Calculated properties

bare monoclinic HfO2(-111), C atom (bonded to H, 2 C and Co; one of 5 alike) of intact adsorbed CoCp(CO)2, coverage 0.76 per nm²
functional: PBEsol ΔSCF on r2SCAN+rVV10 geometries
remark: its lab check passed, but had no case like this
EB(C 1s) (adsorbate-free surface E_vac = 0, calibrated to one experimental line): 289.83 eV

bare (0001) face of beta-Si₃N₄, C atom (bonded to 3 H and N; C-N 1.48 Å; one of 4 alike) of intact adsorbed ZrCp(NMe2)3, coverage 0.67 per nm²
functional: HSE06 ΔSCF on r2SCAN+rVV10 geometries
remark: its lab check passed, but had no case like this; the surface is metastable, as it has a lower form; partly dissociated, with a bond stretched by over 18%
EB(C 1s) (adsorbate-free surface E_vac = 0, calibrated to one experimental line): 290.70 eV